La3YO6 (Cm) | r2SCAN | average distance from La to its 7 nearest neighbors 2.516 Å | average distance from Y to its 7 nearest neighbors 2.445 Å